CaTiO3 in the perovskite structure with 4 Na and 4 Ta substituting for Ca and Ti, respectively, per 8 f.u., single SQS, zero stress, space group P1 / r2SCAN+rVV10 (remark: not checked against measurements) / O contribution to the valence band maximum 0.96 / Ti weight at the conduction band minimum (CBM) 0.74 / Ta weight at the conduction band minimum (CBM) 0.20 / O weight at the conduction band minimum (CBM) 0.05
Ruddlesden-Popper Ba5Sn4O13, stress-free, space group I4/mmm / r2SCAN+rVV10 (remark: not checked against measurements) / O contribution to the valence band maximum 0.99 / Sn weight at the conduction band minimum (CBM) 0.63 / O weight at the conduction band minimum (CBM) 0.36